tetragonal Na₆AsPSe₈ (P-4) / DFT-PBE / calculated bandgap: 0.7 eV
rhombohedral Li₄PCl (R-3m), (11-20) surface plane, thickness t = 8.4 Å / PBE0@PBE / calculated bandgap: 2.8 eV